{"compound": "diamond cubic Si", "space_group": "Fd-3m", "system": "vacancy of Si next to interstitial O, net spin 0 μB at charge 0 and 1 μB at charge -1", "method": "HISS", "remark": "this method missed its lab check", "trap level Et − Ev (0/−) [eV]": 1.02, "trap depth Ec − Et (0/−) [eV]": 0.40}
{"compound": "4H-carborundum", "system": "Ti at the Si position (Ti_Si), 4H polytype, quasi-cubic (k) Si site, neutral", "method": "DFT-r2SCAN", "distance between Ti and its 3 nearest C neighbours [Å]": 2.00, "harmonic titanium–carbon stretch constant for the 3 closest carbon atoms [eV/Å²]": 12.3, "4th shortest Ti–C interatomic distance [Å]": 2.02, "spring constant along the line from titanium to the 4th closest carbon atom [eV/Å²]": 10.8}